DFT results

Within r2SCAN + a Boltzmann size-effect model, the vanadium boride V3B4 in #71 (monocrystalline with (110) top facet, current flow along [1-10], zero surface specularity) (remark: not checked against measurements; its bulk resistivity comes from a calculation that missed its lab check) is found to have a 295 K resistivity of a 5 nm-thick film of 16.8 μΩ·cm, a 295 K resistivity of a 10 nm-thick film of 13.4 μΩ·cm and a 295 K resistivity of a 20 nm-thick film of 11.6 μΩ·cm.
Within DFT (r2SCAN), an In atom (bonded to 6 O; 2.61 Å from the defect) at interstitial H (charge -1; as a hydroxyl; nearest metals In at 2.4 Å, In at 2.5 Å, In at 2.6 Å, Ga at 2.8 Å and In at 3.1 Å) in a-In-Ga-O (cation ratio In:Ga = 2:1) (remark: not checked against measurements; a learned potential made the glass; the structure isn't a minimum in HSE06; it may ionize in a larger cell; metals trap two of the electrons, and in HSE06 such forms are almost never as stable as charge +1; without the cell's charged background, about 0.2 eV higher per unit of positive charge; with the core hole its sign may differ) is found to have an initial-state In 1s binding energy relative to the average for indium in the defect-free film of -0.28 eV and a ΔEB(In 1s, initial state) with respect to the same site in the defect-free cell of -0.05 eV.
An O atom (bonded to 2 In and 2 Zn; 3.79 Å from the defect) at interstitial H (charge -1; as H on metal; nearest metals In at 1.8 Å, Zn at 1.9 Å, Zn at 1.9 Å, Zn at 2.3 Å and Ga at 3.2 Å) in amorphous mixed oxide of indium, gallium and zinc in the atomic proportions 2:1:1 was studied in DFT (r2SCAN) (remark: such values missed their lab check; a learned potential made the glass; usually not the lowest form at this charge), where its ¹⁷O quadrupole coupling constant (C_Q) equals 1.69 MHz and its ηQ equals 0.20.
Within RPBE on r2SCAN+rVV10 geometries, a single Ni adatom on free-standing monolayer h-BN containing a B monovacancy with its 3 edge atoms substituted by O (remark: the same calculation in r2SCAN+rVV10 missed its lab check; an electronic state is unsure) is found to have an energy at the top of the pass-through barrier, relative to the atom far from the sheet of 1.03 eV and a transition-state energy for passing through the sheet, relative to an adatom on the pristine sheet of 1.46 eV.